{"formula": "Mn3Ni", "sg": "Pm-3m", "xc": "LDA", "remark": "doubtful", "E_form [eV per atom]": -0.02}
{"formula": "SrRuSi3", "sg": "I4mm", "xc": "PET-OMat-S (machine-learned potential)", "E_form [eV per atom]": -0.42}
{"formula": "CsAgC2", "sg": "P4_2/mmc", "xc": "r²SCAN", "E_form [eV per atom]": 0.26}
{"formula": "Ga7P2As4Sb", "sg": "R3m", "xc": "AM05", "remark": "doubtful: it includes the strain energy of another functional's geometry", "E_form [eV per atom]": -0.29}
{"formula": "Mg2ScSn", "sg": "P4/mmm", "xc": "RPA@r2SCAN", "E_form [eV per atom]": -0.41}
{"formula": "AgCu2AsTe4", "sg": "I-42m", "xc": "r²SCAN", "E_form [eV per atom]": -0.05}
{"formula": "CdPb5Se3Te3", "sg": "P3m1", "xc": "PET-OMAD-S (machine-learned potential)", "E_form [eV per atom]": -0.30}
{"formula": "Ca6Se4S", "sg": "C2", "xc": "GGA-PBEsol", "E_form [eV per atom]": -1.85}
{"formula": "La3BiO6", "sg": "R-3", "xc": "r2SCAN+D3(BJ)-ATM", "E_form [eV per atom]": -3.08}
{"formula": "W2Re", "sg": "Cmmm", "xc": "rVV10", "remark": "doubtful: it includes the strain energy of another functional's geometry", "E_form [eV per atom]": 0.07}
{"formula": "Y3Au2Ga", "sg": "P4/mmm", "xc": "GGA-PBEsol", "E_form [eV per atom]": -0.79}
{"formula": "In3AlP2Sb2", "sg": "Pmm2", "xc": "r²SCAN", "E_form [eV per atom]": -0.29}
{"formula": "NbV2Al", "sg": "I4/mmm", "xc": "r²SCAN", "E_form [eV per atom]": -0.14}
{"formula": "L12 CrPt3", "sg": "Pm-3m", "xc": "GGA-PBEsol", "E_form [eV per atom]": -0.24}
{"formula": "Sn2Cd3Se2Te3", "sg": "R3m", "xc": "HSE", "remark": "doubtful: it includes the strain energy of another functional's geometry", "E_form [eV per atom]": -0.41}
{"formula": "Ta4As5P3", "sg": "P1", "xc": "HSE", "E_form [eV per atom]": -0.68}
{"formula": "SrP2O6", "sg": "C2/m", "xc": "r²SCAN", "E_form [eV per atom]": -2.31, "experiment": "SrP2O6 (phase not stated): formation enthalpy -587.5 kcal/mol, or -2.831 eV/atom (derived from vapour pressure data, Knudsen effusion)"}
{"formula": "CsLuSe2", "sg": "P63/mmc", "xc": "GGA-PBEsol", "E_form [eV per atom]": -1.69}
{"formula": "In2Al2NSb3", "sg": "Amm2", "xc": "PET-OMAD-S (machine-learned potential)", "E_form [eV per atom]": -0.05}
{"formula": "GaInAs2", "sg": "R-3m", "xc": "r²SCAN", "E_form [eV per atom]": -0.09}
{"formula": "Fe3PtNi2", "sg": "Cmmm", "xc": "MACE-MPA-0 (machine-learned potential)", "E_form [eV per atom]": -0.11}
{"formula": "Ga4PAsSb2", "sg": "I-4", "xc": "BEEF-vdW", "E_form [eV per atom]": -0.25}
{"formula": "Ag2InBSe4", "sg": "I-4", "xc": "r2SCAN-L", "remark": "doubtful: it includes the strain energy of another functional's geometry", "E_form [eV per atom]": -0.29}
{"formula": "magnesium germanium diarsenide", "sg": "Pna2_1", "xc": "r2SCAN+D3(BJ)", "E_form [eV per atom]": -0.34}